DFT results

| compound | space group | theory | result |
|---|---|---|---|
| C18H20O2 | P-1 | r2SCAN+SOC | valence spin splitting 0.00 meV; valence spin splitting coefficient α 0.00 eV Å; conduction spin splitting 0.00 meV; conduction spin splitting coefficient α 0.00 eV Å |
| Th6Mn23-type Y6Fe23 | - | r2SCAN | absorption of a small sphere in water (400 to 700 nm) 14 μm²/μm³; absorption of a small sphere in water (700 to 1350 nm) 5.5 μm²/μm³ |